At the r2SCAN+rVV10 level, the 119Sn Mössbauer effect in monoclinic NaSn2VBr8 [#10] shows a δ(Sn) relative to CaSnO3 or SnO2 of 4.05 mm/s, a tin quadrupole splitting Δ of 0.33 mm/s, a zz component of the Sn electric-field-gradient tensor in its principal axis system of -3.91 ×10²¹ V/m² and a Sn quadrupolar asymmetry parameter ηQ of 0.27.
According to r2SCAN, PdPt7Bi2Sb2 [I4/mmm] has a bulk resistivity times mean free path along the axis where the product is largest of 33.7 ×10⁻¹⁶ Ω m².
According to r2SCAN, Sr3Ca3Au4 [Amm2] has a ⟨q_Bader⟩(Sr) of 1.29 e, a ⟨q_Bader⟩(Ca) of 1.02 e and a ⟨q_Bader⟩(Au) of -1.73 e.
At the r2SCAN level, Y7Ir2S2 [Imm2] shows a ΔHf of -1.20 eV/atom.
At the r2SCAN level, tetragonal RuAsO4 [#109] shows a d ln M/d ln V of 0.62 and a modulus of hydrostatic compression of 224 GPa.
According to r2SCAN, trigonal Ni2ZnIn2 [#164] has a Drude plasma frequency of 5.74 eV, a square root of the mean-square Fermi velocity of 7.33 ×10⁵ m/s, a figure of merit ρ0λ of 11.0 ×10⁻¹⁶ Ω m², a lowest Drude plasma frequency of 5.22 eV, a highest plasma frequency ωp in any direction of 5.98 eV and a resistivity × MFP along the best axis of 10.1 ×10⁻¹⁶ Ω m².
According to HSE06, TlRuSbO6 [P312] has a theoretical E_gap of 0.70 eV.
According to r2SCAN+rVV10, tetragonal Cs2ReCl5F [#107] has a separation of the two highest valence bands in the VBM spin channel of 0.04 eV.